- YGa3N4 [Cm], element: N: r2SCAN, initial state alone mean initial-state estimate of the N 1s binding energy 394.39 eV, range of the initial-state estimates of N 1s over the sites 1.53 eV
- Sc4GeN3 [P63/mmc], element: N: r2SCAN, initial state alone mean initial-state estimate of the N 1s binding energy 396.14 eV, range of the initial-state estimates of N 1s over the sites 0.19 eV